formula, symmetry, system, functional, remark, substitution energy E_sub [eV]
Sc3VO6, R-3, "Hf substitutional on vanadium (site 2 of 2), 1-in-4 replacement", GGA-PBEsol, doubtful: two programs disagree under PBEsol, -2.75